interstitial oxygen beneath the stepped Ru(101̄5) surface, least tightly bound of 5 adsorbed O per cell (4.9 per nm²), incorporated at its most favorable site up to 2.15 Å into the slab, with the others kept on the surface; rev-vdW-DF2; maximal host-lattice displacement u_max produced jointly by all O atoms in the cell 1.10 Å; lattice distortion energy of the host per cell, induced by all O atoms together 2.86 eV
atomic C on the Si/Ti-terminated C54-TiSi2(131) surface, axes a < b < c, 1.4 C atoms/nm², most stable site; rev-vdW-DF2; maximum host-atom displacement 0.91 Å; energy penalty for host lattice deformation 0.72 eV
TS for inward diffusion of Cl at Al-terminated Al₃Ti(110), 1.4 chlorine atoms per square nanometre, between its most stable site on the surface and its most stable site 2.15 to 5 Å down; rev-vdW-DF2 (remark: the saddle leads to a state with a displaced host atom); maximum host-atom displacement 0.70 Å; energy penalty for host lattice deformation 3.04 eV
H in-diffusion saddle point for the mixed Si–Ti termination of TiSi(210), axes b < c < a, the most weakly bound atom of an adsorbed layer of 10.3 H atoms/nm² (10 per cell), with the others left on the surface, between its most stable site on the surface and that up to 2.15 Å deep; rev-vdW-DF2 (remark: the saddle leads to a state with another adatom moved); maximal host-lattice displacement u_max produced jointly by all H atoms in the cell 0.31 Å; lattice distortion energy of the host per cell, induced by all H atoms together 0.89 eV